DFT results

Q: What does HSE06 give for an O vacancy (charge +1; the missing O was bonded to 1 Ga and 2 Zn; nearest metals Ga at 1.9 Å, Zn at 2.1 Å, Zn at 2.5 Å, Zn at 3.2 Å and Ga at 3.3 Å) in amorphous In-Ga-Zn-O (In:Ga:Zn = 1:1:2) (remark: not checked against measurements; a learned potential made the glass)?
A: The E(q) − [E(q+1) + E(q−1)]/2 (positive means charge state q is never stable) is 0.43 eV.

Task: estimate the LDA result for tetragonal (P42/nmc) ZrO2 (clamped to the polar phase's (011) plane at 0% biaxial strain, in its own lowest orientation) (remark: not checked against measurements).
Answer: minimum pseudocubic lattice parameter 5.021 Å, intermediate edge length of the pseudocubic cell 5.021 Å and largest pseudocubic lattice parameter 5.213 Å

Q: What does r2SCAN+rVV10//rev-vdW-DF2 give for the elementary step O2* → 2 O* on CoSi2(110) with mixed Co/Si termination (remark: the same calculation in rev-vdW-DF2 missed its lab check; it probably has a faster way to split)?
A: The intrinsic activation energy of the surface step, from the adsorbed reactant is 0.08 eV and the transition-state energy referenced to the vapor-phase reactant is -3.03 eV.

Task: estimate the r2SCAN+rVV10 result for one He atom in densified form of amorphous SiO2 (single-cell bottleneck in a ring containing 8 silicon and 8 oxygen atoms, center-to-nearest-atom distance 1.96 Å in the pristine glass, closest approach 2.23 Å between He and O, evaluated at the transition state) (remark: the glass is a bond-switching model).
Answer: q_Bader(He) -0.02 e, max. atomic displ. (host atoms) 0.40 Å and strain energy of the glass network 0.07 eV

Task: estimate the PBEsol at r2SCAN's lattice result for F_{i}-Ge_{Si} in diamond cubic Si [Fd-3m, #227] (charge state +1, C1 symmetry, close to Cs).
Answer: mean bond length d_F–Si from the defect F to its 2 nearest Si atoms (64-atom host supercell, 1×1×1 k-mesh) 1.772 Å

Task: estimate the PBEsol on HSE06 geometries result for N_{i}-N_{i} in wurtzite GaN (charge +1, spin 1/2, about C1 symmetry, nucleus: Ga with 4 N at 1.93 to 1.95 Å, 2.85 Å from the atom with the most spin) (remark: the isotropic part lacks core polarization).
Answer: ⁶⁹Ga isotropic hyperfine coupling 110 MHz and b(⁶⁹Ga) (axial hf term, A∥ = a + 2b) 7.16 MHz

Q: What does CCSD(T)//ωB97X-D3(BJ) give for the gas-phase ion-pair formation e⁻ + AsHMe2 → AsHMe⁺ + CH3⁻ + e⁻ (remark: not checked against measurements)?
A: The thermochemical threshold at 0 K is 11.13 eV.

Q: What does r2SCAN ΔSCF give for an O atom (neighbours Ga at 1.87 Å (which has 4 O), In at 2.17 Å (5 O), In at 2.17 Å (5 O); 2.91 Å from the defect) at an O vacancy (charge +2; the missing O was bonded to 1 In, 1 Ga and 2 Zn; nearest metals Zn at 2.3 Å, In at 2.7 Å, Zn at 2.7 Å, Ga at 2.9 Å and Ga at 3.3 Å) in amorphous In-Ga-Zn-O (In:Ga:Zn = 3:1:2) (remark: not checked against measurements; a learned potential made the glass; without the cell's charged background, about 0.2 eV higher per unit of positive charge)?
A: The O 1s XPS binding energy shift vs. the mean over O atoms in the defect-free film is 0.25 eV.